compound	space group	theory	remark	energy of mixing ΔE_mix (reference states: Ti2Sn2S5Se3 and Hf2Sn2S5Se3, both in space group Pm) [meV per atom]
HfTiSn2S5Se3	Pm	PET-OMAD-S (machine-learned potential)	doubtful: it includes the strain energy of another functional's geometry	-2.493